Computed values

formula, space group, case, method, remark, conduction band minimum below the vacuum level [eV]
Cd3ZnS3Te(11-20), "R3m, #160", 4.1 Å thick film, DFT-r2SCAN, -, 4.33
Ba2AuO2Br(11-20), "R-3m, #166", 6.4 Å thick film, DFT-HSE06, -, 1.40
Ag2AuGaF6(010), "C2/m, #12", 17.1 Å thick film, DFT-PBEsol, -, 5.15
Sn2ZrF8, C2/m, "sheet, 1 layer", HISS, -, 1.41
BaSrZnP2(100), "Cmc2_1, #36", 6.4 Å thick film, sX-LDA, -, 2.70
BaRh2Sb(11-20), "R-3m, #166", 9.0 Å thick film, DFT-HSE06, doubtful, 3.03
K2SnBr4(100), "C2/m, #12", 12.4 Å thick film, DFT-r2SCAN, -, 3.33
Mg2Cr2O7, -, "(110)-cut slab, thickness: approx. 15 Å, indexing: ordered cell", DFT-r2SCAN, -, 4.73